YRh$_{2}$Zn$_{2}$ (space group P4/mbm, #127) by PET-MAD-S 1.6 (machine-learned potential) -> V/N 15.9 Å3/atom
Mg$_{3}$PtPd$_{2}$ (space group P4/mmm, #123) by MS-B86bl (remark: doubtful: it includes the strain energy of another functional's geometry) -> ΔH$_{f}$ -0.77 eV atom⁻¹
CaF2-type platinum dialuminide by r²SCAN+SOC -> near-Fermi-level density of states (DOS, window half-width ≈ 0.2 eV) 0.380 states/eV per atom, mean Fermi speed 9.793 10⁵ m/s
MgSnO$_{2}$ (space group Pmm2, #25), germanium dopant on a tin site (Ge$_{\mathrm{Sn}}$) (site 1 of 2), 1-in-6 replacement by SCAN+rVV10 (remark: doubtful: the cell isn't fully relaxed) -> substitution energy E$_{sub}$ 0.51 eV
GaSe, Te substituting for Se (site 1 of 3) in a sheet, 1 in 18 by DFT-r2SCAN -> ionisation energy 5.74 eV
SrMg2Zn2Ge2 (space group R-3m) by DFT-r2SCAN -> near-Fermi-level density of states (DOS, window half-width ≈ 0.4 eV) 0.186 states/eV per atom
ZrTa$_{3}$Nb$_{4}$ (space group P4/mmm, #123), neutral zirconium vacancy defect (Vac$_{\mathrm{Zr}}$), 32-atom simulation cell by DFT-PBEsol -> near-Fermi-level density of states (DOS, window half-width ≈ 0.4 eV) 1.269 states/eV per atom
HfZr$_{2}$Ti$_{2}$N$_{5}$ (space group Immm, #71), (010) slab, film thickness 8.9 Å by WC -> near-Fermi-level density of states (DOS, window half-width ≈ 0.2 eV) 0.495 states/eV per atom
CaAuAl$_{4}$Ge$_{2}$ (space group R$\bar{3}$m, #166) by r²SCAN+SOC -> near-Fermi-level density of states (DOS, window half-width ≈ 0.4 eV) 0.191 states/eV per atom
MgGaAlSe$_{2}$Te$_{2}$ (space group P1, #1) by DFT-HSE06 -> computed maximum gap around the Fermi energy 2.566 eV, computed HOMO-LUMO gap 2.566 eV
MnSnF$_{6}$ (space group P$\bar{1}$, #2), iron dopant on a manganese site (Fe$_{\mathrm{Mn}}$), 1-in-4 replacement by DFT-HSE06 -> cell parameter a 5.574 Å, b-axis length 5.587 Å, length of lattice vector c 5.701 Å, average of the 6 shortest interatomic distances from the doping site 2.083 Å, change in average atomic volume -1.491 %
Ba$_{3}$CaMg (space group Cmcm, #63), neutral magnesium vacancy defect (Vac$_{\mathrm{Mg}}$), 30-atom simulation cell by DFT-PBEsol -> near-Fermi-level density of states (DOS, window half-width ≈ 0.4 eV) 1.469 states/eV per atom